First-principles data

(0001) face of ruthenium with 25% of its hcp hollows filled by oxygen in a 2×2 superstructure, Mo atom (bonded to 3 C, and to O and 3 Ru of the surface) of intact adsorbed Mo(C6H6)2, coverage 0.99 per nm² | r2SCAN+rVV10 (remark: partly dissociated, with a bond stretched by over 18%; at best metastable, as a reacted form is lower; a bond of the surface opens) | smallest bonded Mo–C distance 2.20 angstrom | length of the longest molybdenum–carbon bond 2.54 angstrom | interatomic distance of the Mo-O bond (adsorbate to substrate) 1.96 angstrom | shortest Mo–Ru bond length to the surface 2.26 angstrom | d_max(Mo–Ru) to the surface 2.90 angstrom | vertical distance above the highest heavy atom of the adsorbate-free surface 0.8 angstrom